First-principles data

- ZnSrAsH (space group P3m1, no. 156): revTPSS E_f -0.7 eV atom⁻¹
- Tl₂ZnSe₄ (space group I4̄2m, no. 121): PET-MAD-S 1.6 (machine-learned potential) E_f -0.4 eV atom⁻¹
- CuPt₂Mo (space group Pmmm, no. 47): HSE06 E_f -0.2 eV atom⁻¹
- ScGaK₂O₄ (space group P2/m, no. 10): PBEsol E_f -2.3 eV atom⁻¹
- TlK₂AsF₆ (space group R3, no. 146): PBEsol E_f -2.3 eV atom⁻¹
- SbAsO4 (space group I41/a): r2SCAN+rVV10 E_f -1.4 eV atom⁻¹
- Al₂CuAgSe₄ (space group I4̄2m, no. 121): r²SCAN E_f -0.7 eV atom⁻¹
- Ge₂PtSe₆ (space group C2/m, no. 12): rVV10 E_f -0.2 eV atom⁻¹
- ordered Cd₀.₆Zn₀.₄S₀.₂Te₀.₈ (space group Cm, no. 8): LDA (remark: doubtful: it includes the strain energy of another functional's geometry) E_f -0.4 eV atom⁻¹
- La₄C₃ (space group I4̄3d, no. 220): r²SCAN E_f -0.1 eV atom⁻¹
- Ba₈P₄SO (space group C2/m, no. 12): PBEsol E_f -1.3 eV atom⁻¹
- MgYPdAg (space group F-43m): SevenNet-l3i5 (machine-learned potential) E_f -0.6 eV atom⁻¹
- TiTaGe₂Si₂ (space group C2, no. 5): r²SCAN E_f -0.4 eV atom⁻¹
- TaIrGe (space group P-62m): optPBE-vdW E_f -0.3 eV atom⁻¹
- ordered Sc₀.₂₅In₀.₂₅Ga₀.₅N (space group C2/m, no. 12): r²SCAN E_f -0.6 eV atom⁻¹
- PbYAgS2Se (space group Cmcm): HSE06 E_f -1.1 eV atom⁻¹
- MnCoO₃ (space group R3, no. 146): r²SCAN (remark: doubtful) E_f -1.7 eV atom⁻¹
- V₄SiS₈ (space group F4̄3m, no. 216): PET-OMat-S (machine-learned potential) E_f -0.9 eV atom⁻¹
- ordered Hf₁.₅Ti₀.₅AlC (space group P3m1, no. 156): PBEsol E_f -0.7 eV atom⁻¹
- ordered GeS₀.₄Se₀.₆ (space group I4/mmm, no. 139): PBEsol E_f -0.3 eV atom⁻¹
- Cs₃Cl₂I (space group P3̄m1, no. 164): r²SCAN E_f -2.1 eV atom⁻¹
- TaGeAs (space group P3₂12, no. 153): PBEsol E_f -0.2 eV atom⁻¹
- Rb2AgZrOF5 (space group I4mm): optPBE-vdW E_f -3.0 eV atom⁻¹
- Ir₃Si₂ (space group P3̄m1, no. 164): MS-PBEl E_f -0.6 eV atom⁻¹
- sodium hydroselenide (NaHSe) (space group Amm2, no. 38): r2SCAN+rVV10 (remark: doubtful: this method may have relaxed the cell to another structure than the given one) E_f -0.7 eV atom⁻¹; vs experiment: NaHSe (phase not stated): formation enthalpy = -27.8 kcal/mol, or -0.402 eV/atom (298 K)
- TiScP₂ (space group P4/mmm, no. 123): RPA@r2SCAN E_f -1.3 eV atom⁻¹
- trigonal dititanium carbide (space group R3̄m, no. 166): RPA@r2SCAN E_f -0.7 eV atom⁻¹
- SnLaC (space group P4/nmm, no. 129): HSE06 E_f 0.4 eV atom⁻¹
- SnTl₂STe₂ (space group P3m1, no. 156): rev-vdW-DF2 E_f -0.3 eV atom⁻¹
- PbIrNb (space group F4̄3m, no. 216): HSE06 E_f -0.3 eV atom⁻¹
- Ge3Se (space group Cmcm): WC (remark: doubtful: it includes the strain energy of another functional's geometry) E_f 0.1 eV atom⁻¹
- Ca4NPTe (space group Cmcm): PBEsol E_f -1.3 eV atom⁻¹